Calculated properties

## aqueous conversion of [Ta(C2H4O2)(OH)4]⁻ (distorted octahedral, singlet, ligand bound by 2 alcohol O) to [TaO(C2H5O2)(OH)3(H2O)]⁻ (octahedral, singlet, ligand bound by 1 alcohol O, protonated at alcohol O), balanced by liquid water; ligand, in any protonation state: ethylene glycol
PBE0-D3(BJ)/SMD//B3LYP-D4 with no outer waters results
remark: not checked against measurements
ΔG⦵ at 25 °C: 21.6 kJ mol⁻¹

## aqueous conversion of [Ce(C6H8N3O2)(H2O)7]²⁺ (tricapped trigonal prismatic, doublet, ligand bound by 1 amine N and 1 carboxyl O, protonated at ring N) to [Ce(C6H8N3O2)(H2O)5]²⁺ (square antiprismatic, doublet, ligand bound by 1 amine N, 1 carboxyl O and 1 ring N, protonated at ring N), balanced by liquid water; ligand, in any protonation state: L-histidinate
PBE0-D3(BJ)/SMD//B3LYP-D4 with no outer waters results
remark: not checked against measurements
ΔG⦵ at 25 °C: -13.0 kJ mol⁻¹

## the aqueous conversion of [Sb(H3SiO4)2(OH)(H2O)] (seesaw, singlet, ligand bound by 2 O, protonated at O ×6) to [Sb(H3SiO4)2(OH)] (trigonal pyramidal, singlet, ligand bound by 2 O, protonated at O ×6), balanced by liquid water; ligand, in any protonation state: silicate
ωB97M-V/SMD//B3LYP-D4 with no outer waters results
remark: not checked against measurements
ΔG⦵ at 25 °C: -3.0 kJ mol⁻¹

## the aqueous conversion of [LaF2(OH)(H2O)5] (distorted square antiprismatic, singlet) to [LaF2(OH)(H2O)2] (trigonal bipyramidal, singlet), balanced by liquid water
PBE0-D3(BJ)/SMD//B3LYP-D4 with no outer waters results
remark: not checked against measurements
ΔG⦵ at 25 °C: -28.3 kJ mol⁻¹

## aqueous conversion of [WCl(OH)3(H2O)2] (distorted octahedral, triplet) to [WCl(OH)3(H2O)] (trigonal bipyramidal, triplet), balanced by liquid water
r2SCAN-D4/SMD//B3LYP-D4 with no outer waters results
remark: not checked against measurements
ΔG⦵ at 25 °C: 11.4 kJ mol⁻¹

## aqueous conversion of [Ru(C3H2O4)2(H2O)2]²⁻ (octahedral, singlet, ligand bound by 4 carboxyl O) to [Ru(C3H2O4)2(H2O)3]²⁻ (octahedral, singlet, ligand bound by 3 carboxyl O), balanced by liquid water; ligand, in any protonation state: malonate
LC-ωPBE-D3(BJ)/SMD//B3LYP-D4 with no outer waters results
remark: not checked against measurements
ΔG⦵ at 25 °C: 16.9 kJ mol⁻¹

## aqueous conversion of [V(C3H2O4)(H2O)4]⁺ (octahedral, triplet, ligand bound by 2 carboxyl O) to [V(C3H3O4)(OH)(H2O)4]⁺ (octahedral, triplet, ligand bound by 1 carboxyl O, protonated at carboxyl O), balanced by liquid water; ligand, in any protonation state: malonate
ωB97M-V/SMD//B3LYP-D4 with 12 explicit outer waters and a learned potential's vibrations results
remark: not checked against measurements; unsure by about 10 kJ/mol
ΔG⦵ at 25 °C: 16.0 kJ mol⁻¹

## aqueous conversion of [Ca(SO4)(H2O)7] (square antiprismatic, singlet, ligand bound by 1 sulfuryl O) to [Ca(SO4)(H2O)6] (capped trigonal prismatic, singlet, ligand bound by 1 sulfuryl O), balanced by liquid water; ligand, in any protonation state: sulfate
ωB97M-V/SMD//B3LYP-D4 with no outer waters results
remark: not checked against measurements
ΔG⦵ at 25 °C: -5.0 kJ mol⁻¹

## aqueous conversion of [Ge(H3SiO4)(H2O)3]⁺ (seesaw, singlet, ligand bound by 1 O, protonated at O ×3) to [Ge(H3SiO4)(H2O)2]⁺ (trigonal pyramidal, singlet, ligand bound by 1 O, protonated at O ×3), balanced by liquid water; ligand, in any protonation state: silicate
r2SCAN-D4/SMD//B3LYP-D4 with no outer waters results
remark: not checked against measurements
ΔG⦵ at 25 °C: -3.2 kJ mol⁻¹

## aqueous conversion of [Zn(C2H8N2)3]²⁺ (octahedral, singlet, ligand bound by 6 amine N) to [Zn(C2H8N2)3(H2O)]²⁺ (octahedral, singlet, ligand bound by 5 amine N), balanced by liquid water; ligand, in any protonation state: ethylenediamine
PBE0-D3(BJ)/SMD//B3LYP-D4 with no outer waters results
remark: not checked against measurements
ΔG⦵ at 25 °C: 28.2 kJ mol⁻¹